BaAgBiS3 (010) surface [P21/m], 8.2 Å film by r2SCAN => ionization energy 4.90 eV
monoclinic ZrO2 (110) surface [P21/c], 10.9 Å film by rigid-ion Morse (force field) => surface energy 2.39 J/m2; vs measured: ZrO2 (monoclinic, P21/c): mean surface energy 3.4 J/m² (surface enthalpy, anhydrous surface, averaged over facets, calorimetry on nanoparticles)
ScGa2AlN4 [Ama2] by r2SCAN => median energy of the optical transitions 7.034 eV
Zr6NbRh5 (001) surface [Immm], 20.6 Å film by r2SCAN+SOC => density of states within about 0.2 eV of the Fermi level 0.671 states/eV per atom